DFT results

ZnSiSbAs in I2_12_12_1, #24 / r2SCAN meta-GGA / formation energy per atom: -0.1 eV/atom
tantalum disulfide in R-3m, #166, uniaxially strained by -1% along [11-20] / HSE03 / density of states N(E) averaged over approximately EF ± 0.2 eV: 0.428 states/eV per atom / mean Fermi velocity ⟨vF⟩: 6.043 10⁵ m/s
SrSe4 in C2/c / HSE06 hybrid DFT / calculated minimum direct band gap: 1.155 eV
Ba2CaNbS6 in C2/m, at 2 GPa / DFT (PBEsol) / density of states N(E) averaged over approximately EF ± 0.2 eV: 0.446 states/eV per atom
In8N2AsP3Sb2 in C2 / r2SCAN meta-GGA / formation energy per atom: -0.2 eV/atom
TiPtSi in P-62m / r2SCAN meta-GGA / C44: 106.8 GPa / ν (Hill average): 0.288 / isotropic aggregate VP: 5.771 km/s / vt (polycrystal): 3.150 km/s / elastic-constant Debye temperature TD: 425.7 K
Co2NiPt2 in R3m, #160, constrained to the Co2NiAl2 lattice / DFT (PBEsol) / density of states N(E) averaged over approximately EF ± 0.2 eV: 1.695 states/eV per atom / spin polarisation near the Fermi level: -56.84 % / C11: 544.2 GPa / C12: 328.3 GPa / C13: 242.8 GPa / C33: 501.5 GPa
Ba2SrTi3O9 in Amm2 / DFT-LDA (remark: doubtful) / reciprocal of the direction-averaged inverse hole effective mass: 1.189 m_0
MgCd3Ga5 in Fmm2, #42, [100]–[001] shear strain: +1.2% / vdW-DF-cx / calculated bandgap energy: 0.0 eV
chromium diarsenide in Pa-3, #205 / HSE06 hybrid DFT (remark: doubtful: it includes the strain energy of another functional's geometry) / relative energy vs. the C2/m polymorph: -247.8 meV atom⁻¹
Cu3Ag6In2 in C2/m, #12 / r2SCAN meta-GGA / bulk modulus: 105 GPa
AgHgPS2O2 in C2, #5 / DD-RSH-CAM / calculated minimum direct band gap: 4.049 eV